According to r²SCAN+rVV10, the band of the O-H stretch of OH bonded to Si (one mode per cell) at the reacting site before the step O-H* + O-MoCl4* → (O)2MoCl3* + HCl (earlier: MoCl5 binds at O-H and loses Cl as HCl) on a-SiO2 terminated by OH at an areal density of 4.1 nm⁻² (A_cell = 1.5 nm²) (remark: one small patch, and a learned potential made the glass) has a bond length averaged over the stretching bonds of 0.962 angstrom and an axial component of the bond's Cartesian interatomic force constant of 50.0 eV/Å².
According to GGA-PBEsol, the band of the N-C stretch of CH3 bonded to N (mixed with the rock of CH3 bonded to C; the lower in wavenumber of 2 such; 2 modes per cell) at the reacting site after the step Hf(NEtMe)4 → Hf(NEtMe)3* + NEtMe* on unpassivated Si(100) reconstructed into asymmetric dimers with p(2×2) periodicity (A_cell = 1.2 nm²) (remark: the product may have lower forms) has a bond length averaged over the stretching bonds of 1.461 angstrom.